Computed values

Compound & Case & Theory & Remark & Mean tilt of the tails from the surface normal [degrees] \\
\hline
unmodified AlN (10-10) surface & ordered monolayer of the phosphonic acid C11H25O3P (R-PO(OH)2 → RPO3H* + H*, R = undecyl, H* on a surface anion), 4.32 molecules per nm², 2 per cell & rev-vdW-DF2 & this kind of calculation missed its lab check; such tilts were far too large; protons moved, so the layer isn't quite the equation's product; the molecules pull a cation off the surface, and may etch it & 39 \\
clean Cu(110) & ordered monolayer of the thiol C12H26S (R-SH → RS* + ½ H2, R = dodecyl), 4.46 molecules per nm², 2 per cell & rev-vdW-DF2 & this kind of calculation missed its lab check; without the metal adatoms that real thiolates bind; such tilts were far too large & 42.5 \\